Relaxed structures from a DFT study of V on Si's site at the C core of the Lomer edge dislocation in SiC (F-43m)

They can include metastable forms and reference structures, such as a clean host or a free molecule. Learned potentials proposed many of the starting structures, and made any amorphous part.

The defect in the dipole's cell (C280Si279V, net moment 1 μB), relaxed in r2SCAN:
560
Lattice="15.3561 -15.482 -1.5404 15.3562 15.482 1.5401 0 0 12.3218" pbc="T T T"
Si 15.316 -13.822 0.001
C 13.919 -12.654 0.001
C 16.971 -12.726 0
Si 15.751 -9.397 0
Si 18.83 -9.443 0
Si 12.743 -9.321 0
Si 9.735 -9.207 0.009
C 20.433 -8.353 0
C 14.281 -8.264 0
C 17.316 -8.304 0
C 8.187 -8.203 -0.001
C 11.277 -8.205 0.005
Si 6.649 -5.163 -0.001
Si 9.726 -5.163 -0.001
Si 12.736 -5.072 0
Si 15.733 -4.989 0
Si 18.822 -4.948 0
Si 21.967 -4.879 0
Si 25.121 -4.879 0
C 8.187 -4.179 0
C 5.178 -4.06 0
C 11.197 -4.06 0
C 14.165 -3.907 0
C 17.216 -3.86 0
C 20.34 -3.79 0
C 26.747 -3.79 0
C 23.544 -3.692 0
Si 7.038 -1.04 0
Si 9.338 -1.041 0
Si 4.177 -0.678 0
Si 12.198 -0.679 0
Si 1.125 -0.584 0
Si 15.25 -0.584 0
Si 18.355 -0.516 0
Si 28.732 -0.516 0
Si 21.552 -0.36 0
Si 25.536 -0.36 0
C 15.067 -14.907 1.541
Si 14.075 -11.565 1.541
Si 17.124 -11.633 1.54
C 18.761 -10.561 1.54
C 15.666 -10.49 1.54
C 12.679 -10.375 1.541
Si 8.187 -7.184 1.54
Si 11.277 -7.184 1.543
Si 14.29 -7.196 1.54
Si 17.327 -7.193 1.54
Si 20.436 -7.204 1.54
Si 23.543 -7.208 1.54
C 6.64 -6.178 1.54
C 9.735 -6.178 1.54
C 12.781 -6.116 1.541
C 15.79 -6.082 1.54
C 18.868 -6.075 1.54
C 21.989 -6.035 1.54
Si 8.188 -3.175 1.54
Si 5.25 -3.017 1.54
Si 11.125 -3.018 1.54
Si 14.042 -2.822 1.54
Si 17.097 -2.759 1.54
Si 20.257 -2.665 1.54
Si 26.83 -2.666 1.54
Si 23.544 -2.536 1.54
C 6.771 -2.05 1.54
C 9.604 -2.05 1.54
C 3.929 -1.759 1.54
C 12.446 -1.76 1.54
C 15.465 -1.671 1.54
C 18.56 -1.612 1.54
C 28.528 -1.612 1.54
C 21.773 -1.478 1.539
C 25.315 -1.478 1.54
Si 6.235 1.434 1.54
Si 10.141 1.433 1.54
Si 3.049 1.596 1.541
Si 13.326 1.596 1.54
Si 16.415 1.66 1.541
Si 19.436 1.754 1.544
Si 27.651 1.754 1.544
Si 22.256 2.088 1.545
Si 24.831 2.088 1.545
C 8.184 2.408 1.54
C 4.781 2.654 1.54
C 11.594 2.654 1.54
C 14.76 2.756 1.54
C 17.812 2.828 1.541
C 20.697 3.045 1.545
C 26.39 3.045 1.545
Si 6.622 5.945 1.54
Si 9.752 5.944 1.54
Si 12.901 6.038 1.54
Si 15.98 6.084 1.54
Si 18.988 6.161 1.54
Si 21.996 6.275 1.549
C 8.187 7.11 1.54
C 11.297 7.128 1.541
C 14.414 7.177 1.541
C 17.45 7.217 1.541
C 20.454 7.277 1.545
Si 18.995 10.41 1.54
Si 12.909 10.533 1.54
Si 15.998 10.493 1.54
C 14.515 11.622 1.54
C 17.566 11.575 1.54
C 23.544 3.322 1.624
Si 15.314 -13.821 3.081
C 13.916 -12.653 3.081
C 16.969 -12.726 3.081
Si 15.749 -9.397 3.081
Si 18.829 -9.443 3.08
Si 12.739 -9.319 3.081
Si 9.734 -9.199 3.086
C 20.432 -8.353 3.08
C 14.279 -8.264 3.081
C 17.315 -8.305 3.08
C 8.187 -8.192 3.082
C 11.276 -8.202 3.083
Si 6.649 -5.162 3.08
Si 9.726 -5.162 3.08
Si 12.737 -5.07 3.081
Si 15.733 -4.989 3.081
Si 18.822 -4.948 3.08
Si 21.966 -4.879 3.08
Si 25.121 -4.88 3.08
C 8.187 -4.177 3.08
C 5.177 -4.059 3.08
C 11.198 -4.059 3.08
C 14.166 -3.905 3.081
C 17.216 -3.86 3.08
C 20.34 -3.79 3.08
C 26.747 -3.791 3.08
C 23.544 -3.692 3.08
Si 7.038 -1.04 3.08
Si 9.338 -1.041 3.08
Si 4.177 -0.678 3.081
Si 12.198 -0.679 3.081
Si 1.125 -0.584 3.081
Si 15.25 -0.584 3.081
Si 18.354 -0.518 3.082
Si 28.733 -0.517 3.082
Si 21.55 -0.367 3.083
Si 25.538 -0.367 3.083
C 5.897 0.376 3.081
C 10.479 0.375 3.081
C 2.799 0.514 3.081
C 13.576 0.513 3.081
C 16.664 0.575 3.081
C 19.76 0.67 3.083
C 27.327 0.67 3.083
C 22.725 1.064 3.086
C 24.362 1.064 3.086
Si 8.186 3.576 3.081
Si 4.908 3.76 3.081
Si 11.467 3.76 3.081
Si 14.607 3.849 3.081
Si 17.656 3.917 3.081
Si 20.608 4.1 3.083
Si 26.479 4.101 3.083
Si 23.544 4.307 3.122
C 6.596 4.782 3.081
C 9.778 4.782 3.081
C 12.97 4.92 3.081
C 16.065 4.992 3.081
C 19.052 5.107 3.081
C 22.007 5.277 3.091
C 25.08 5.277 3.091
Si 11.295 8.278 3.081
Si 14.404 8.289 3.081
Si 17.441 8.286 3.081
Si 20.454 8.298 3.083
C 9.742 9.446 3.08
C 12.863 9.407 3.081
C 15.941 9.4 3.081
C 18.95 9.366 3.081
Si 14.634 12.723 3.081
Si 17.689 12.66 3.08
C 16.266 13.811 3.08
C 15.067 -14.907 4.621
Si 14.074 -11.565 4.621
Si 17.123 -11.633 4.621
C 18.76 -10.561 4.621
C 15.665 -10.49 4.621
C 12.678 -10.374 4.621
Si 8.187 -7.179 4.621
Si 11.277 -7.181 4.621
Si 14.289 -7.195 4.621
Si 17.326 -7.193 4.621
Si 20.435 -7.204 4.621
Si 23.543 -7.208 4.621
C 6.639 -6.175 4.621
C 9.736 -6.175 4.621
C 12.781 -6.115 4.621
C 15.789 -6.082 4.621
C 18.868 -6.075 4.62
C 21.989 -6.036 4.621
Si 8.188 -3.175 4.621
Si 5.25 -3.017 4.621
Si 11.125 -3.018 4.621
Si 14.042 -2.822 4.621
Si 17.097 -2.759 4.621
Si 20.256 -2.668 4.621
Si 26.831 -2.668 4.621
Si 23.544 -2.538 4.621
C 6.771 -2.05 4.621
C 9.604 -2.05 4.621
C 3.929 -1.76 4.621
C 12.446 -1.76 4.621
C 15.465 -1.671 4.621
C 18.559 -1.613 4.621
C 28.528 -1.613 4.621
C 21.771 -1.483 4.621
C 25.317 -1.483 4.621
Si 6.234 1.434 4.621
Si 10.142 1.433 4.621
Si 3.047 1.597 4.621
Si 13.328 1.596 4.621
Si 16.418 1.661 4.621
Si 19.439 1.757 4.621
Si 27.649 1.757 4.621
Si 22.256 2.086 4.624
Si 24.831 2.086 4.624
C 8.185 2.408 4.621
C 4.78 2.655 4.621
C 11.595 2.654 4.621
C 14.762 2.756 4.621
C 17.815 2.829 4.621
C 20.701 3.047 4.622
C 26.386 3.047 4.622
C 23.544 3.323 4.639
Si 6.622 5.945 4.621
Si 9.752 5.944 4.621
Si 12.902 6.038 4.621
Si 15.982 6.084 4.621
Si 18.991 6.163 4.621
Si 21.997 6.283 4.626
C 8.187 7.11 4.621
C 11.298 7.128 4.621
C 14.416 7.177 4.621
C 17.452 7.217 4.621
C 20.455 7.28 4.623
Si 18.994 10.412 4.621
Si 12.909 10.533 4.621
Si 15.998 10.493 4.621
C 14.515 11.622 4.621
C 17.565 11.577 4.621
Si 15.314 -13.821 6.161
C 13.916 -12.653 6.161
C 16.969 -12.726 6.161
Si 15.749 -9.397 6.161
Si 18.829 -9.443 6.161
Si 12.739 -9.319 6.161
Si 9.734 -9.199 6.156
C 20.432 -8.353 6.161
C 14.279 -8.264 6.161
C 17.315 -8.305 6.161
C 8.187 -8.192 6.16
C 11.276 -8.202 6.159
Si 6.649 -5.162 6.162
Si 9.726 -5.162 6.162
Si 12.737 -5.07 6.161
Si 15.733 -4.989 6.161
Si 18.821 -4.949 6.161
Si 21.966 -4.88 6.161
Si 25.121 -4.88 6.161
C 8.187 -4.177 6.162
C 5.177 -4.059 6.162
C 11.197 -4.059 6.162
C 14.166 -3.905 6.161
C 17.216 -3.861 6.161
C 20.339 -3.792 6.161
C 26.748 -3.793 6.161
C 23.544 -3.694 6.161
Si 7.038 -1.04 6.161
Si 9.338 -1.041 6.161
Si 4.177 -0.678 6.161
Si 12.199 -0.679 6.161
Si 1.125 -0.584 6.161
Si 15.251 -0.584 6.161
Si 18.355 -0.517 6.161
Si 28.732 -0.517 6.161
Si 21.551 -0.367 6.161
Si 25.537 -0.367 6.161
C 5.897 0.376 6.161
C 10.479 0.375 6.161
C 2.798 0.514 6.161
C 13.577 0.513 6.161
C 16.665 0.575 6.161
C 19.761 0.672 6.161
C 27.326 0.672 6.161
C 22.725 1.065 6.161
C 24.362 1.065 6.161
Si 8.186 3.576 6.161
Si 4.907 3.76 6.161
Si 11.467 3.76 6.161
Si 14.607 3.849 6.161
Si 17.657 3.917 6.161
Si 20.609 4.101 6.161
Si 26.478 4.101 6.161
Si 23.544 4.295 6.161
C 6.596 4.783 6.161
C 9.778 4.782 6.161
C 12.97 4.92 6.161
C 16.066 4.992 6.161
C 19.053 5.108 6.161
C 22.011 5.275 6.161
C 25.076 5.275 6.161
Si 11.295 8.277 6.161
Si 14.405 8.288 6.161
Si 17.442 8.286 6.161
Si 20.454 8.3 6.161
C 9.742 9.446 6.161
C 12.863 9.406 6.161
C 15.941 9.4 6.161
C 18.949 9.367 6.161
Si 14.635 12.723 6.161
Si 17.689 12.661 6.161
C 16.266 13.811 6.161
C 15.067 -14.907 7.701
Si 14.075 -11.565 7.701
Si 17.124 -11.633 7.701
C 18.761 -10.561 7.701
C 15.666 -10.49 7.701
C 12.679 -10.375 7.701
Si 8.187 -7.185 7.701
Si 11.277 -7.184 7.699
Si 14.29 -7.196 7.701
Si 17.327 -7.193 7.701
Si 20.436 -7.204 7.701
Si 23.543 -7.208 7.701
C 6.64 -6.178 7.702
C 9.735 -6.178 7.702
C 12.781 -6.116 7.701
C 15.79 -6.082 7.701
C 18.868 -6.075 7.701
C 21.989 -6.036 7.701
Si 8.187 -3.175 7.702
Si 5.25 -3.017 7.702
Si 11.125 -3.018 7.702
Si 14.042 -2.822 7.701
Si 17.096 -2.76 7.701
Si 20.256 -2.668 7.701
Si 26.831 -2.668 7.701
Si 23.544 -2.538 7.701
C 6.771 -2.05 7.702
C 9.604 -2.05 7.702
C 3.929 -1.759 7.702
C 12.446 -1.76 7.701
C 15.465 -1.671 7.701
C 18.559 -1.613 7.701
C 28.528 -1.613 7.701
C 21.771 -1.483 7.7
C 25.317 -1.483 7.7
Si 6.234 1.435 7.701
Si 10.142 1.433 7.701
Si 3.048 1.597 7.701
Si 13.328 1.596 7.701
Si 16.418 1.661 7.701
Si 19.439 1.757 7.701
Si 27.649 1.757 7.701
Si 22.256 2.086 7.698
Si 24.831 2.086 7.698
C 8.185 2.408 7.701
C 4.78 2.655 7.701
C 11.595 2.654 7.701
C 14.762 2.756 7.701
C 17.815 2.829 7.701
C 20.701 3.047 7.7
C 26.386 3.047 7.7
C 23.544 3.324 7.682
Si 6.622 5.945 7.701
Si 9.752 5.944 7.701
Si 12.902 6.038 7.701
Si 15.982 6.084 7.701
Si 18.991 6.163 7.701
Si 21.997 6.283 7.696
C 8.187 7.11 7.701
C 11.298 7.128 7.701
C 14.416 7.177 7.701
C 17.452 7.218 7.701
C 20.455 7.28 7.699
Si 18.994 10.412 7.701
Si 12.91 10.532 7.701
Si 15.998 10.493 7.701
C 14.515 11.621 7.701
C 17.565 11.576 7.701
Si 15.316 -13.822 9.241
C 13.919 -12.654 9.241
C 16.971 -12.726 9.241
Si 15.751 -9.397 9.241
Si 18.83 -9.443 9.241
Si 12.743 -9.321 9.242
Si 9.735 -9.207 9.233
C 20.433 -8.353 9.241
C 14.28 -8.264 9.241
C 17.316 -8.304 9.241
C 8.187 -8.203 9.243
C 11.277 -8.205 9.237
Si 6.649 -5.164 9.242
Si 9.726 -5.164 9.242
Si 12.736 -5.072 9.242
Si 15.733 -4.989 9.242
Si 18.822 -4.948 9.242
Si 21.966 -4.879 9.242
Si 25.121 -4.88 9.242
C 8.187 -4.179 9.242
C 5.178 -4.06 9.242
C 11.197 -4.06 9.242
C 14.165 -3.907 9.242
C 17.216 -3.86 9.241
C 20.34 -3.79 9.242
C 26.747 -3.791 9.242
C 23.544 -3.692 9.242
Si 7.038 -1.04 9.242
Si 9.338 -1.041 9.242
Si 4.177 -0.678 9.242
Si 12.198 -0.679 9.241
Si 1.125 -0.584 9.241
Si 15.25 -0.584 9.241
Si 18.354 -0.518 9.24
Si 28.733 -0.517 9.24
Si 21.55 -0.366 9.239
Si 25.538 -0.366 9.239
C 5.897 0.376 9.242
C 10.479 0.375 9.242
C 2.799 0.514 9.242
C 13.576 0.513 9.241
C 16.664 0.575 9.241
C 19.76 0.67 9.239
C 27.328 0.67 9.239
C 22.725 1.064 9.236
C 24.362 1.064 9.236
Si 8.186 3.576 9.242
Si 4.908 3.761 9.242
Si 11.467 3.76 9.242
Si 14.607 3.849 9.241
Si 17.656 3.917 9.241
Si 20.608 4.1 9.239
Si 26.479 4.101 9.239
Si 23.544 4.306 9.201
C 6.596 4.783 9.242
C 9.778 4.782 9.242
C 12.97 4.92 9.241
C 16.065 4.992 9.241
C 19.052 5.107 9.241
C 22.007 5.277 9.23
C 25.08 5.277 9.23
Si 11.295 8.278 9.242
Si 14.404 8.289 9.242
Si 17.441 8.286 9.241
Si 20.454 8.298 9.239
C 9.742 9.446 9.242
C 12.863 9.407 9.242
C 15.941 9.4 9.241
C 18.95 9.366 9.241
Si 14.635 12.722 9.241
Si 17.69 12.66 9.242
C 16.266 13.811 9.242
C 23.544 3.322 10.699
C 15.067 -14.907 10.782
Si 14.089 -11.567 10.782
Si 17.13 -11.633 10.782
C 18.764 -10.561 10.782
C 15.675 -10.49 10.782
C 12.702 -10.378 10.782
Si 8.187 -7.189 10.782
Si 11.274 -7.189 10.782
Si 14.289 -7.196 10.782
Si 17.327 -7.193 10.782
Si 20.436 -7.204 10.782
Si 23.543 -7.208 10.782
C 6.641 -6.181 10.782
C 9.734 -6.181 10.782
C 12.779 -6.119 10.782
C 15.789 -6.082 10.782
C 18.868 -6.075 10.782
C 21.989 -6.035 10.782
Si 8.188 -3.175 10.782
Si 5.25 -3.017 10.782
Si 11.125 -3.018 10.782
Si 14.042 -2.822 10.782
Si 17.097 -2.759 10.782
Si 20.257 -2.665 10.782
Si 26.83 -2.666 10.782
Si 23.544 -2.536 10.782
C 6.771 -2.049 10.782
C 9.604 -2.05 10.782
C 3.929 -1.759 10.782
C 12.446 -1.76 10.782
C 15.465 -1.671 10.782
C 18.56 -1.612 10.782
C 28.528 -1.612 10.782
C 21.773 -1.478 10.782
C 25.315 -1.478 10.782
Si 6.235 1.435 10.782
Si 10.141 1.433 10.782
Si 3.049 1.596 10.782
Si 13.326 1.596 10.781
Si 16.415 1.66 10.781
Si 19.436 1.754 10.778
Si 27.652 1.754 10.778
Si 22.256 2.088 10.778
Si 24.832 2.088 10.778
C 8.184 2.408 10.782
C 4.781 2.655 10.782
C 11.594 2.654 10.782
C 14.76 2.756 10.782
C 17.812 2.828 10.781
C 20.697 3.045 10.777
C 26.39 3.045 10.777
Si 6.622 5.945 10.782
Si 9.752 5.944 10.782
Si 12.901 6.038 10.782
Si 15.98 6.084 10.782
Si 18.988 6.161 10.782
Si 21.996 6.275 10.773
C 8.187 7.11 10.782
C 11.297 7.128 10.782
C 14.414 7.177 10.782
C 17.45 7.217 10.781
C 20.454 7.277 10.777
Si 18.995 10.41 10.782
Si 12.909 10.533 10.782
Si 15.998 10.493 10.782
C 14.515 11.621 10.782
C 17.566 11.575 10.782
C 5.897 0.376 12.322
C 10.479 0.375 12.322
C 2.799 0.514 12.322
C 13.576 0.513 12.322
C 16.664 0.575 12.322
C 19.761 0.673 12.322
C 27.326 0.673 12.322
C 22.726 1.082 12.322
C 24.362 1.082 12.322
Si 8.186 3.576 12.322
Si 4.909 3.76 12.322
Si 11.465 3.76 12.322
Si 14.601 3.849 12.322
Si 17.642 3.914 12.322
Si 20.576 4.085 12.322
Si 26.511 4.085 12.322
V 23.543 4.301 12.322
C 6.597 4.782 12.322
C 9.777 4.782 12.322
C 12.966 4.92 12.322
C 16.056 4.992 12.322
C 19.029 5.104 12.322
C 21.927 5.293 12.322
C 25.161 5.292 12.322
Si 11.295 8.278 12.322
Si 14.404 8.289 12.322
Si 17.442 8.285 12.322
Si 20.457 8.293 12.322
C 9.742 9.446 12.322
C 12.863 9.407 12.322
C 15.941 9.399 12.322
C 18.952 9.363 12.322
Si 14.634 12.723 12.322
Si 17.69 12.66 12.322
C 16.266 13.811 12.322
